Calculated properties

According to rMS-RPBEl, Zr6Ga2P (space group P-62m) has a volume of 20.0 Å³ per atom.
At the AM05 level, cubic TiTaMnPt (space group No. 216) shows an energy of formation of -0.37 eV per atom.
At the DFT-r2SCAN level, rhombohedral NaAsSe2 (space group No. 160) shows a hole mass (harmonic mean over directions) of 0.683 m_e.
At the r2SCAN+rVV10+SOC level, orthorhombic ordered Cs2AuSb0.5As0.5 (space group No. 38) shows a hole mass (harmonic mean over directions) of 1.053 m_e.
At the DFT-r2SCAN level, monoclinic Ba3SrAsSbBr2 (space group No. 6) shows a highest zone-centre vibration of the computed cell of 140.5 cm⁻¹ and an energy of mixing from Sr4AsSbBr2 and Ba4AsSbBr2 in the P2/m structure of 8.329 meV/atom.
At the DFT-PBEsol level, orthorhombic Ag2GeSeTe2 (space group No. 36) shows a shear modulus (Hill average) of 13.62 GPa, a Young's modulus (Hill average) of 37.44 GPa, a Poisson's ratio (Hill average) of 0.375, a longitudinal speed of sound in a polycrystal of 3.346 km/s, a transverse speed of sound in a polycrystal of 1.498 km/s and an elastic Debye temperature of 164.9 K.
According to DFT-r2SCAN, hexagonal ZrPtAl (space group No. 189) (remark: doubtful: it relaxed to a cell whose proportions differ from the given one's by over 8%) has a density of states within about 0.2 eV of the Fermi level of 0.606 states/eV per atom.
At the PBE0 level, monoclinic KHBrI (space group No. 6) shows a theoretical band gap of 5.48 eV.
At the DFT-r2SCAN level, BaSr2CaSe4 (space group P2/m) shows a volume of 31.2 Å³ per atom.
At the DFT-r2SCAN level, tetragonal Pb3GeO8 (space group No. 115) shows an energy of formation of -1.03 eV per atom.
According to DFT-PBEsol, monoclinic Na2CdSnSTe3 (space group No. 8) has a bulk modulus of 21 GPa.
According to MACE-MPA-0 (machine-learned potential), tetragonal ScPtNiZn (space group No. 119) has an elastic constant C44 of 79.17 GPa, a Poisson's ratio (Hill average) of 0.352, a longitudinal speed of sound in a polycrystal of 4.562 km/s, a transverse speed of sound in a polycrystal of 2.179 km/s and an elastic Debye temperature of 295.5 K.